{"formula": "polar Pca2₁ orthorhombic Hf0.5Zr0.5O2", "case": "(011) film at +3% biaxial strain, one quasi-random Hf16Zr16O64 cell, uniform polarization reversal with the polar and spacer layers swapping roles", "xc": "r2SCAN", "remark": "the same calculation in r2SCAN+rVV10 missed its lab check; real films switch at far lower fields", "forward-switching intrinsic Ec, from the steepest gradient of the energy–polarization path [MV/cm]": 6.8, "intrinsic Ec from the steepest slope of the path (backward) [MV/cm]": 6.1}
{"formula": "Hf0.5Zr0.5O2 (polar orthorhombic, No. 29) doped with Sc and Mo on 12.5% and 6.25% of the cation sites respectively", "case": "stress-free, one quasi-random Hf13Zr13Sc4Mo2O64 cell, uniform polarization reversal through the tetragonal structure", "xc": "r2SCAN", "remark": "the same calculation in r2SCAN+rVV10 missed its lab check; real films switch at far lower fields", "forward-switching intrinsic Ec, from the steepest gradient of the energy–polarization path [MV/cm]": 9.4, "intrinsic Ec from the steepest slope of the path (backward) [MV/cm]": 8.0}
{"formula": "wurtzite Al0.75Sc0.25N with Ca on 2.08% of the cation sites and Si on 2.08% of the cation sites", "case": "stress-free, one quasi-random Al34Sc12SiCaN48 cell, uniform polarization reversal through the layered hexagonal structure", "xc": "LDA", "remark": "the same calculation in r2SCAN+rVV10 missed its lab check; real films switch at far lower fields", "forward-switching intrinsic Ec, from the steepest gradient of the energy–polarization path [MV/cm]": 14.1, "intrinsic Ec from the steepest slope of the path (backward) [MV/cm]": 13.1}
{"formula": "polar orthorhombic (Pca21) ZrO2 with Lu on 6.25% of the cation sites and compensating vacancies on 1.56% of the O sites", "case": "(111) film at 0% biaxial strain, one quasi-random Zr30Lu2O63 cell, uniform polarization reversal with oxygen crossing the cation planes, through Pbcm", "xc": "r2SCAN+rVV10", "remark": "this method missed its lab check; real films switch at far lower fields", "forward-switching intrinsic Ec, from the steepest gradient of the energy–polarization path [MV/cm]": 15.9, "intrinsic Ec from the steepest slope of the path (backward) [MV/cm]": 14.6}
{"formula": "polar orthorhombic (Pca21) Hf0.5Zr0.5O2 with Lu on 6.25% of the cation sites and compensating vacancies on 1.56% of the O sites", "case": "(001) film at -2% biaxial strain, one quasi-random Hf15Zr15Lu2O63 cell, uniform polarization reversal with the polar and spacer layers swapping roles", "xc": "r2SCAN+rVV10", "remark": "this method missed its lab check; real films switch at far lower fields", "forward-switching intrinsic Ec, from the steepest gradient of the energy–polarization path [MV/cm]": 10.8, "intrinsic Ec from the steepest slope of the path (backward) [MV/cm]": 9.7}
{"formula": "Pca21-phase HfO2 with magnesium on 3.12% of its cation sites, 1.56% of its O sites vacant to compensate and a further 1.56% vacant without compensation", "case": "stress-free, one quasi-random Hf31MgO62 cell, uniform polarization reversal with oxygen crossing the cation planes, through Pbcm", "xc": "r2SCAN", "remark": "the same calculation in r2SCAN+rVV10 missed its lab check; real films switch at far lower fields", "forward-switching intrinsic Ec, from the steepest gradient of the energy–polarization path [MV/cm]": 18.2, "intrinsic Ec from the steepest slope of the path (backward) [MV/cm]": 17.8}
{"formula": "polar orthorhombic (Pca21) HfO2 with Ho on 6.25% of the cation sites and compensating vacancies on 1.56% of the O sites", "case": "stress-free, one quasi-random Hf30Ho2O63 cell, uniform polarization reversal through the tetragonal structure", "xc": "r2SCAN", "remark": "the same calculation in r2SCAN+rVV10 missed its lab check; the tetragonal structure is distorted; real films switch at far lower fields", "forward-switching intrinsic Ec, from the steepest gradient of the energy–polarization path [MV/cm]": 16.0, "intrinsic Ec from the steepest slope of the path (backward) [MV/cm]": 12.6}
{"formula": "Hf0.5Zr0.5O2 (polar orthorhombic, No. 29) doped with La and Ta on 6.25% and 6.25% of the cation sites respectively", "case": "(001) film at -2% biaxial strain, one quasi-random Hf14Zr14La2Ta2O64 cell, uniform polarization reversal with the polar and spacer layers swapping roles", "xc": "r2SCAN+rVV10", "remark": "this method missed its lab check; real films switch at far lower fields", "forward-switching intrinsic Ec, from the steepest gradient of the energy–polarization path [MV/cm]": 12.0, "intrinsic Ec from the steepest slope of the path (backward) [MV/cm]": 12.3}